Calculated properties

Within hybrid DFT (HSE06), Si substituting for Ga in InGa4Sb5 [I-4] (1 in 12) (remark: doubtful) is found to have a substitution energy of 1.73 eV.